DFT results

Formula  Symmetry  System  Method  Remark  Result
low quartz (SiO₂)  -  complex of a Ge-for-Si substitution and a Ge-for-Si substitution, charge -1, spin 1/2, about C1 symmetry, nucleus: O with 1 Si at 1.59 Å and 1 Ge at 1.85 Å, 1.85 Å from the atom with the most spin  DFT-HSE06  this charge is never the stable one  principal ¹⁷O hyperfine value (smallest in size) -106 MHz; principal ¹⁷O hyperfine value (middle in size) -106 MHz; principal ¹⁷O hyperfine value (largest in size) -181 MHz; core-polarization part of the isotropic ¹⁷O hyperfine coupling 19.1 MHz
gas-phase ion-pair formation e⁻ + BF3(SMe2) → BF3⁻ + Me2S⁺ + e⁻  -  -  B2GP-PLYP-D3(BJ)//ωB97X-D3(BJ)  not checked against measurements  thermochemical threshold energy at 0 K 9.50 eV
pristine (101) face of TiO₂ in the anatase structure  -  ordered monolayer of the phosphonic acid C12H27O3P (R-PO(OH)2 → RPO3H* + H*, R = dodecyl, H* on a surface anion), 3.45 molecules per nm², 2 per cell  rev-vdW-DF2  this kind of calculation missed its lab check; such changes were mostly too negative  change in work function on coating (the step in the vacuum level, with no band bending) -1.34 eV
Ni₂Al₃  P3̄m1  H bound to the Al vacancy, the lowest of the inequivalent Al sites, H next to 1 Ni  DFT-r2SCAN  -  shortest H-Ni distance 1.50 Å; distance of H from the nearest ideal Al site (a vacated one) 1.06 Å
bare WC(0001), ending in W  -  bis(ethylcyclopentadienyl)ruthenium adsorbed on a full inhibitor layer of aniline (bound by aniline → C6H6N* + ½ H2; 3.4 per nm²), 0.88 nm² cell, gas at 10 Pa  transition-state theory on optB88-vdW//r2SCAN+rVV10  not checked against measurements; crowded by its periodic images; with estimated vibrations  log10 of the equilibrium fractional coverage by the intact molecule, ignoring reactions (250 °C) -2.8
thermal ALD recipe for NiSi₂ that doses nickel 2,4-pentanedionate (Ni(acac)2) and then SiH₃CH₃ onto the Si-terminated NiSi₂(111) substrate  -  doses: 10 Pa for 2 s then 100 Pa for 10 s, with 5 s purges, acac: acetylacetonate  a mean-field microkinetic model on RPBE//rev-vdW-DF2 (worse than guessing on published processes)  this model missed its lab check; the model has no sink for the precursor's carbon, so any that stays limits growth; saturation is unsure, as dense layers rebuild the surface; no growth of NiSi2; that may be false, as this functional puts deposition too far uphill  net Ni growth per cycle (400 °C) 0.00 atoms/nm²; net Si growth per cycle (400 °C) 0.00 atoms/nm²
amorphous multicomponent oxide with In, Ga and Zn cations in a mole ratio of 1:4:1  -  Ga atom (bonded to 4 O; 3.67 Å from the defect) at an O vacancy (charge +2; the missing O was bonded to 1 In and 2 Ga; nearest metals Ga at 1.7 Å, Ga at 2.1 Å, In at 2.8 Å, Zn at 3.0 Å and Ga at 3.4 Å)  DFT-r2SCAN  not checked against measurements; a learned potential made the glass; without the cell's charged background, about 0.2 eV higher per unit of positive charge; with the core hole its sign may differ  initial-state Ga 1s binding-energy shift (relative to its element's mean in the defect-free film) 0.45 eV; initial-state Ga 1s binding-energy shift (relative to the same atom without the defect) -0.07 eV
In₂O₃ in the amorphous state  -  -  r2SCAN+rVV10  a learned potential made the glass  computed gap with tail states 1.10 eV
ionizing collision of an electron with a free HNSi molecule producing NH + Si⁺ + 2e  -  parent molecule: iminosilylene  CCSD(T)//ωB97X-D3(BJ)  not checked against measurements  thermochemical threshold energy at 0 K 14.61 eV
ScF3(100) at its sixfold site  -  reaction ScCl2* + F* + HCl(g) → ScCl3* + HF(g) at a top Sc atom (originally bonded to 6 F), 1.62 nm² cell  HSE06-D3(BJ)//r2SCAN+rVV10  not checked against measurements; a state may be metastable  reaction energy of the ligand's uptake 0.51 eV
gas-phase reaction SnMe4 + HF → SnMe3F + CH4  -  -  transition-state theory on PBE0-D3(BJ)  not checked against measurements; the barrier from the reactants' complex may be much higher  log10 of the rate per molecule in s⁻¹ under 100 Pa of the co-reactant (200 °C) -5.5; log10 of the rate per molecule in s⁻¹ under 100 Pa of the co-reactant (300 °C) -3.9; log10 of the rate per molecule in s⁻¹ under 100 Pa of the co-reactant (400 °C) -2.8
NiAl  Pm3̄m  vacancy-assisted W migration, on Al's site, paired with a vacancy of Al, rich limits set by the pure elements or spontaneous vacancies, ignoring other compounds  optB86b-vdW on r2SCAN geometries  the same calculation in r2SCAN missed its lab check; diffusion in real samples may be far faster  activation energy of diffusion with equilibrium vacancies (Ni-rich) 2.98 eV; activation energy of diffusion with equilibrium vacancies (Al-rich) 4.05 eV
amorphous multicomponent oxide with In, Ga and Zn cations in a mole ratio of 4:2:3  -  In atom (neighbours O at 2.05, 2.10, 2.14, 2.14 and 2.29 Å; nearest metal Ga at 2.95 Å; 4.74 Å from the defect) at an O vacancy (charge +1; the missing O was bonded to 1 In, 1 Ga and 2 Zn; nearest metals Ga at 1.7 Å, Zn at 2.1 Å, Zn at 2.2 Å, In at 2.4 Å and Zn at 3.5 Å)  HSE06 on r2SCAN geometries  not checked against measurements; a learned potential made the glass; this method's Ga and In couplings were 30 to 70% too small in two measured radicals; the isotropic part lacks core polarization; this form is never the stable one in HSE06  isotropic ¹¹⁵In hyperfine coupling 106 MHz; principal ¹¹⁵In hyperfine value (smallest in size) 103 MHz; principal ¹¹⁵In hyperfine value (middle in size) 103 MHz; principal ¹¹⁵In hyperfine value (largest in size) 112 MHz
gas-phase dissociation Ti(GeH3)Cl3⁺ (rearranged) → TiCl3⁺ + GeH3  -  -  ωB97M-V//ωB97X-D3(BJ)  not checked against measurements  dissociation energy at 0 K 2.74 eV
gas-phase dissociative electron attachment e⁻ + TaEtCl → TaEt + Cl⁻  -  -  PBE0-D3(BJ)//ωB97X-D3(BJ)  not checked against measurements; a ground state's spin is unsure  thermochemical threshold energy at 0 K 1.72 eV
alpha-Al₂O₃  -  interstitial O, charge +1, spin 1/2, about C1 symmetry, nucleus: Al with 6 O at 1.75 to 1.94 Å, 1.76 Å from the atom with the most spin  r2SCAN on HSE06 geometries  the isotropic part lacks core polarization  isotropic ²⁷Al hyperfine coupling a -20.8 MHz; axial ²⁷Al hyperfine coupling b (A∥ = a + 2b) 1.08 MHz
H-terminated Si(110) (apart from the reaction site)  -  band of the antisymmetric Si-H stretch of SiH3 bonded to Ge (one mode per cell) at the reacting site before the step SiH3* → SiH* + H2(g) (at two bonded surface atoms (Ge-SiH3 and Ge-H)), 1.3 nm² cell  rev-vdW-DF2  -  harmonic wavenumber 2137 cm-1
gaseous GaCpMe⁻  -  singlet, rearranged, anion of: (cyclopentadienyl)(methyl)gallium  ωB97X-D3(BJ)  -  zero-point energy 3.156 eV
dissociative electron attachment to gas-phase CF₃SF₅ forming CF₃⁻ and SF₅  -  parent molecule: trifluoromethylsulfur pentafluoride  B2GP-PLYP-D3(BJ)//ωB97X-D3(BJ)  not checked against measurements  thermochemical threshold energy at 0 K 0.97 eV
tetragonal BaTiO₃  -  Si at an interstitial site  DD-RSH-CAM + a hydrogenic model with r2SCAN's band mass  the perfect host is probably unstable at 0 K; a lower state may be missing; this method missed its lab check  transition level above valence band (+2/+1) 4.35 eV; transition level below conduction band (+2/+1) 0.00 eV; transition level above valence band (+1/0) 4.35 eV; transition level below conduction band (+1/0) 0.00 eV
(2×1) Ge(100) with one bromine atom chemisorbed on each atom of the surface dimers  -  etch step (*Ge)GeBr3 → *GeBr + GeBr2(g) (GeBr2 leaving; once the site has reacted with 2 Br2), 1.28 nm² cell  transition-state theory on HSE06-D3(BJ)//r2SCAN+rVV10  r2SCAN+rVV10 missed its lab check on barriers; includes the strain of a crowded layer  log10 of the rate constant of crossing the barrier in s⁻¹ (25 °C) 6.8; log10 of the rate constant of crossing the barrier in s⁻¹ (250 °C) 9.4; log10 of the rate constant of crossing the barrier in s⁻¹ (600 °C) 10.7
amorphous Si:H at 10 at.% H concentration (cell composition H₁₂Si₁₀₈)  -  one H2O molecule, at one cell's bottleneck, in a ring of 10 Si atoms, centred 1.92 Å from the nearest atom of the undisturbed glass, closest contact O to Si 1.86 Å  transition-state theory on r2SCAN+rVV10  not checked against measurements; a learned potential made the glass; may hold only below about 10^4 Pa; for the intact gas, which may also react with the glass; the gas is partly an ion, which semilocal DFT favours; a lower path may be missing; uncertain by an order of magnitude or more; a real film may be far more permeable  log10 of the permeability in mol/(m s Pa) (that cell's, dilute gas, 25 °C) -70.1
amorphous multicomponent oxide with In, Ga and Zn cations in a mole ratio of 2:1:3  -  O atom (bonded to 1 In and 2 Zn at 1.85 to 2.15 Å), defect-free, quenched sample 1  LAK on r2SCAN geometries  such values missed their lab check; a learned potential made the glass  quadrupole coupling C_Q of ¹⁷O -3.09 MHz
amorphous In-Zn oxide (In:Zn = 1:2)  -  O atom (bonded to 1 In and 3 Zn; 3.05 Å from the defect) at an O vacancy holding one H (charge +1; as H on metal; the missing O was bonded to 1 In and 3 Zn; nearest metals Zn at 1.6 Å, Zn at 2.3 Å, In at 2.3 Å, Zn at 2.9 Å and Zn at 3.6 Å)  DFT-r2SCAN  such values missed their lab check; a learned potential made the glass; includes a lasting rearrangement of the glass  quadrupole coupling C_Q of ¹⁷O -2.21 MHz; field-gradient asymmetry η 0.49